DFT results

PBEsol gives Y$_{4}$GaZrS$_{4}$ (I4/m) a crystallographic density D$_{x}$ of 5.26 g/cm^3, a ΔE vs. competing phases of 84 meV per atom and a N(E$_{F}$) of 0.40 per eV per atom.

r²SCAN gives RbHf2N3 (I4/mmm) a crystallographic density D$_{x}$ of 8.60 g/cm^3, a ΔE vs. competing phases of 12 meV per atom and a cohesive energy (E$_{coh}$) of 6.18 eV per atom.

optB86b-vdW predicts that InCl (Cmcm) has a crystallographic density D$_{x}$ of 4.33 g/cm^3 and a ΔE vs. competing phases of -17 meV per atom. When it is measured, the density is 4.18 g/cm³ (red, 298 K).

r²SCAN predicts that W$_{4}$Mo$_{3}$Sb$_{4}$S$_{14}$ (P$\bar{3}$) has a crystallographic density D$_{x}$ of 5.60 g/cm^3, a ΔE vs. competing phases of 11 meV per atom and a cohesive energy (E$_{coh}$) of 4.77 eV per atom.

r²SCAN gives CdZnHf$_{4}$N$_{3}$ (P6$_{3}$mc) a crystallographic density D$_{x}$ of 11.94 g/cm^3, a ΔE vs. competing phases of 129 meV per atom, a cohesive energy (E$_{coh}$) of 5.93 eV per atom and a N(E$_{F}$) of 0.33 per eV per atom.

r2SCANh predicts that Li6Cu4Be5HfSn4S20 (I-4) has a crystallographic density D$_{x}$ of 3.57 g/cm^3 and a ΔE vs. competing phases of 34 meV per atom.

r2SCAN+rVV10 gives Na$_{2}$SiAs$_{2}$ (Ibam) a crystallographic density D$_{x}$ of 3.17 g/cm^3, a ΔE vs. competing phases of -21 meV per atom and a cohesive energy (E$_{coh}$) of 3.11 eV per atom.

r²SCAN predicts that CaHf$_{15}$O$_{31}$ (P1) has a crystallographic density D$_{x}$ of 9.43 g/cm^3, a ΔE vs. competing phases of 65 meV per atom and a cohesive energy (E$_{coh}$) of 7.67 eV per atom.

r²SCAN gives AlSi2S (P-3m1) a crystallographic density D$_{x}$ of 2.21 g/cm^3, a ΔE vs. competing phases of 14 meV per atom and a cohesive energy (E$_{coh}$) of 4.48 eV per atom.

r²SCAN gives CdSrO2 (R-3m) a crystallographic density D$_{x}$ of 4.80 g/cm^3, a ΔE vs. competing phases of 174 meV per atom and a cohesive energy (E$_{coh}$) of 4.09 eV per atom.

r2SCAN+rVV10 predicts that ilmenite-type NiMnO3 (R-3) has a crystallographic density D$_{x}$ of 5.82 g/cm^3, a ΔE vs. competing phases of -58 meV per atom and a cohesive energy (E$_{coh}$) of 5.17 eV per atom.

r²SCAN gives Cs$_{3}$Bi$_{2}$Ta$_{3}$O$_{12}$ (R$\bar{3}$m) a crystallographic density D$_{x}$ of 6.28 g/cm^3, a ΔE vs. competing phases of 50 meV per atom and a cohesive energy (E$_{coh}$) of 5.64 eV per atom.